First-principles data

Calculations on a chlorine atom occupying an oxygen lattice site (Cl$_\text{O}$) in AlWO$_{4}$ [No. 12] (4i site at (0.1, 0, 0.8)) with r²SCAN with HSE06 band edges (remark: further charges may be stable) yield an E$_{ZPL}$ (hole capture, initial charge 0) of 1.52 eV, an E$_{rel}$ (h⁺ capture at q = 0) of 0.68 eV, a mean phonon energy ħω for hole capture at q = 0 of 85 meV, a Huang–Rhys factor (lower bound) for hole capture in the 0 charge state of 8.0, a ΔE$_{b}$ (classical, nonradiative hole capture, q = 0) of 0.26 eV and a luminescence peak if a centre of charge 0 captures a hole radiatively of 0.84 eV.